Li2O3Si [Cmc21], B_Si center, 1 in 6 by LAK (remark: doubtful: it includes the strain energy of another functional's geometry) -> substitution energy 3.79 eV
BiI2O2Y, Br_I center (next to 1 Bi, 4 I, 4 O and 4 Y) in a sheet, 1 in 8 by HSE06 hybrid DFT (remark: doubtful: it includes the strain energy of another functional's geometry) -> substitution energy -0.56 eV
La3YO6 [R-3], N substituting for O (site 1 of 2), 1 in 24 by SevenNet-l3i5 (machine-learned potential) -> substitution energy 5.27 eV
α-NbPd3, Sn_Pd center (site 1 of 2), 1 in 27 by PET-MAD-S 1.6 (machine-learned potential) -> substitution energy 0.56 eV
Pd2Si [P31m], Pt substituting for Pd (4-fold site), 1 in 18 by PET-OMat-S (machine-learned potential) -> substitution energy -0.12 eV
M-fergusonite LuNbO4, In_Nb center, 1 in 4 by r2SCAN meta-GGA (remark: doubtful: it includes the strain energy of another functional's geometry) -> substitution energy 8.83 eV
Na3CrCl6 [P-31c], Se substituting for Cl, 1 in 24 by r2SCAN meta-GGA (remark: doubtful) -> substitution energy 2.77 eV
monoclinic F6Na3Sc, Se_F center (site 1 of 3), 1 in 24 by SevenNet-0 (machine-learned potential) -> substitution energy 5.34 eV
In2Ga3AlAs6 [P2], Sn substituting for Ga (site 1 of 2), 1 in 6 by r2SCAN meta-GGA (remark: doubtful) -> substitution energy 1.40 eV
TiAl3-type InPd3 [I4/mmm], Ni_Pd center (site 1 of 2), 1 in 24 by PET-OMat-S (machine-learned potential) -> substitution energy 0.56 eV
Cs2RbInI4 [P2/m], Br substituting for I (next to 3 Cs, 1 In and 2 Rb), 1 in 16 by MACE-MPA-0+D3(BJ) (machine-learned potential) -> substitution energy -0.45 eV
fluorite-type In2Pt, Co_In center, 1 in 16 by r2SCAN meta-GGA (remark: doubtful) -> substitution energy 1.65 eV